AgCrF3 in I4/mcm (nonmagnetic calculation) was studied in PBE (remark: doubtful: it includes the strain energy of another functional's geometry), where its ΔE vs. ferromagnetic start equals 1979 meV per Cr atom.

Within PBEsol, ordered ZnSe0.2Te0.8 in I-4 is found to have a computed minimum direct band gap of 1.184 eV.

Within vdW-DF-C09, RuCuAl2 in Cmme (uniaxial ε_[100] = +2.4%, ε⊥ = 0) is found to have a DOS within ~0.2 eV of EF of 0.518 states/eV per atom, an energy relative to the unstrained structure of 8.233 meV/atom and an applied uniaxial stress (σ > 0 for tension) of 7.565 GPa.

Within r2SCAN, ScIn2GaN4 in Cm is found to have a computed minimum direct band gap of 1.214 eV.

Within LDA, WPI in P-6m2 is found to have a DOS within ~0.2 eV of EF of 0.561 states/eV per atom.

perovskite-type Sc3InB (under 3 GPa) was studied in r2SCAN, where its DOS within ~0.2 eV of EF equals 0.876 states/eV per atom.

MgLiBi in P4/nmm was studied in r2SCAN, where its DOS within ~0.2 eV of EF equals 0.166 states/eV per atom.

GaSc3O6 in R3 was studied in HSE06, where its computed E_gap equals 6.14 eV.

Within PBEsol, ordered NiGe0.5Si0.5 in P2_1/m is found to have a DOS within ~0.2 eV of EF of 0.293 states/eV per atom.

Within PET-OMat-S (machine-learned potential), Ti3NbSi2C2 in Pmmm (under 16 GPa) is found to have a volume per atom of 12.1 Å³ per atom.

Zn2InGa3O8 in R-3m was studied in SCAN, where its computed minimum direct band gap equals 2.570 eV.

In the lab, SiC (F-43m) shows a bulk modulus of 227 GPa (3C, Raman). Within PBE, beta-silicon carbide is found to have a B0 of 214 GPa.